At the r²SCAN level, ordered Sr0.5Ca0.5SiP2 in I-4 (remark: signs depend on the cell's orientation) shows a linear electro-optic coefficient r63 of -4.35 pm/V, a linear electro-optic coefficient r41 of -1.64 pm/V, a linear electro-optic coefficient r13 of 1.21 pm/V and a linear electro-optic coefficient r51 of 0.38 pm/V.
At the r2SCAN and r2SCAN+rVV10 level, Ag2CdSiTe2Se2 in C2 (remark: signs depend on the cell's orientation) shows a linear electro-optic coefficient r12 of -0.43 pm/V and a linear electro-optic coefficient r61 of -0.36 pm/V.
At the r²SCAN level, TlGe3TaO9 in P-6c2 (remark: signs depend on the cell's orientation) shows a linear electro-optic coefficient r22 of -5.30 pm/V.
According to r²SCAN, ordered Mg0.25Zn0.75S in P-43m (remark: signs depend on the cell's orientation) has a linear electro-optic coefficient r41 of -1.35 pm/V.
According to r2SCAN and r2SCAN+rVV10, C3H5NO2SZn in P2_12_12_1 (remark: signs depend on the cell's orientation) has a linear electro-optic coefficient r41 of -0.29 pm/V, a linear electro-optic coefficient r52 of 0.27 pm/V and a linear electro-optic coefficient r63 of 0.11 pm/V.
At the r²SCAN level, Ca2LaVN4 in Pmn2_1 (remark: signs depend on the cell's orientation) shows a linear electro-optic coefficient r33 of -6.37 pm/V, a linear electro-optic coefficient r23 of 2.06 pm/V, a linear electro-optic coefficient r13 of 1.90 pm/V, a linear electro-optic coefficient r51 of 1.28 pm/V and a linear electro-optic coefficient r42 of 0.83 pm/V.
According to r²SCAN, CuAlTeS in Cc (remark: signs depend on the cell's orientation) has a linear electro-optic coefficient r13 of 0.65 pm/V, a linear electro-optic coefficient r11 of 0.46 pm/V, a linear electro-optic coefficient r21 of 0.39 pm/V and a linear electro-optic coefficient r33 of -0.21 pm/V.
At the r²SCAN level, Ge in P4_32_12 (remark: signs depend on the cell's orientation) shows a linear electro-optic coefficient r41 of -0.07 pm/V.